Simulation summary

* SbI2F [Imm2]: r²SCAN with independent particles and HSE06's gap polarization anisotropy of the absorption onset 0.26 eV
* Pb2(BO3)F [P1], gap: HSE06, wavelength: 589, thickness: 500: r²SCAN with independent particles and HSE06's gap polarization anisotropy of the absorption onset 0.19 eV, abs. coeff. (589 nm) 0.00 per μm, theoretical maximum solar cell efficiency for a film 500 nm thick 0.0 %, independent-particle electronic dielectric constant 4.04, Abbe number 23.2
* Te3Cl2 [P21/c]: r²SCAN+D4 with independent particles and HSE06's gap polarization anisotropy of the absorption onset 0.10 eV
* KH4ClF4 [C2], gap: G0W0, wavelength: 157, thickness: 500: r²SCAN+rVV10 with independent particles and G0W0's gap polarization anisotropy of the absorption onset 0.42 eV, abs. coeff. (157 nm) 0.00 per μm, independent-particle electronic dielectric constant 1.92, Abbe number 114.9
* 1T-TiS2: r²SCAN+D4 with independent particles and HSE06's gap polarization anisotropy of the absorption onset 0.32 eV